First-principles data

Co2NCl (space group P-4m2) / PET-OMat-S (machine-learned potential) / bulk elastic modulus: 89 GPa
NbMoN2 (space group P-6m2) / MACE-MPA-0 (machine-learned potential) / bulk elastic modulus: 331 GPa
rock-salt GeTe / rev-vdW-DF2 / bulk elastic modulus: 48 GPa; vs experimental value: GeTe (R3m): bulk modulus = 49.9 GPa
NiMn2Zn (space group P4/mmm) / DFT (PBEsol) / bulk elastic modulus: 147 GPa
ZrKPBr2 (space group P-6m2) / PET-MAD-S 1.6 (machine-learned potential) / bulk elastic modulus: 40 GPa
KC (space group Immm) / DFT (LDA) / bulk elastic modulus: 27 GPa
ordered AlTe0.25Se0.5S0.25 (space group P3m1) / SevenNet-0+D3(BJ) (machine-learned potential) / bulk elastic modulus: 31 GPa
cubic Li3Bi (space group Fm-3m) / DFT (r2SCAN) / bulk elastic modulus: 30 GPa
NbWHf2O8 (space group Immm) / MACE-MPA-0 (machine-learned potential) / bulk elastic modulus: 182 GPa
ordered Ga0.25Al0.75As0.75P0.25 (space group R3m) / PET-MAD-S 1.6+D3(BJ) (machine-learned potential) / bulk elastic modulus: 72 GPa
YSiGeNbS8 (space group I-4m2) / DFT (LDA) / bulk elastic modulus: 89 GPa
ordered Sn0.5Ge0.5N (space group P21/c) / SevenNet-0 (machine-learned potential) / bulk elastic modulus: 34 GPa
ordered Hg0.25Zn0.75Te (space group P3m1) / DFT (r2SCAN) / bulk elastic modulus: 46 GPa
Ru2FeSn (space group Fm-3m) / DFT (PBEsol) / bulk elastic modulus: 224 GPa
MnFeNi2 (space group Imm2) / PET-OMat-S (machine-learned potential) / bulk elastic modulus: 59 GPa
Cs5RbBr6 (space group P-3m1) / SevenNet-0 (machine-learned potential) / bulk elastic modulus: 12 GPa